First-principles data

LaErSeS$_2$ (space group Pnma, No. 62)
functional: DFT-PBE
cell volume per atom: 30.1 Å³/atom

NiMnTc$_2$O$_6$ (space group R$\bar{3}$, No. 148)
functional: r2SCAN+rVV10
largest atomic magnetic moment: 3.91 μB
μ_0M_s: 0.33 T

KAu$_3$S$_2$ (space group R$\bar{3}$m, No. 166)
functional: r2SCAN+rVV10
calculated density: 6.51 g/cc
formation energy with respect to competing phases: 80 meV atom⁻¹
cohesive energy: 3.47 eV per atom

PrMnGeO$_5$ (space group P$\bar{1}$, No. 2)
functional: r2SCAN+U
E$_{form}$: -2.60 eV per atom

NaLa$_3$CdO$_6$ (space group R$\bar{3}$c, No. 167), compare: mixture
functional: RPBE
E$_g$ (RPBE): 3.29 eV

Mn$_3$Ge$_2$As (space group Cmcm, No. 63)
functional: DFT-r2SCAN
magnetic moment per atom: 1.61 Bohr magnetons per atom

Li2MgSiO4 (space group I-42m)
functional: DFT-r2SCAN
calculated smallest direct band-gap energy E$_g$,dir: 5.98 eV

Na$_2$ZrN$_2$ (space group P$\bar{3}$m1, No. 164)
functional: vdW-DF-cx
calculated bandgap energy: 0.00 eV

LaCuGa (space group Pnma, No. 62)
functional: DFT-r2SCAN
calculated density: 7.22 g/cc
formation energy with respect to competing phases: 9 meV atom⁻¹
cohesive energy: 4.05 eV per atom
N(E$_F$): 0.58 per eV per atom

GdB12 (space group Fm-3m)
functional: DFT-PBE
E$_{form}$: -0.24 eV per atom

CsPb$_2$Br$_2$Cl$_3$ (space group I4cm, No. 108)
functional: DFT-PBE
E$_{form}$: -1.33 eV per atom

Al$_3$PSe$_3$ (space group Pmm2, No. 25)
functional: DFT-r2SCAN
E$_{form}$: -0.92 eV per atom

Mn$_2$FeGaC (space group C2/m, No. 12)
functional: DFT-r2SCAN
largest atomic magnetic moment: 2.95 μB
μ_0M_s: 0.00 T
absolute spin polarisation at the Fermi level: 0.0 %
energy by which FM order is favored over the best competing order: -48 meV per magnetic atom

LiFeS$_2$ (space group P1, No. 1)
functional: DFT-HSE06
Heyd–Scuseria–Ernzerhof (HSE06) energy gap E$_g$: 2.37 eV

CoF$_3$ (space group C2/c, No. 15)
functional: r2SCAN+U fit to orders
Curie-Weiss temperature from energy mapping: -565 K
mean-field Néel temperature T_N from energy mapping: 523 K

Ba$_5$PdZn$_2$ (space group Fmmm, No. 69)
functional: DFT-r2SCAN
cell volume per atom: 39.4 Å³/atom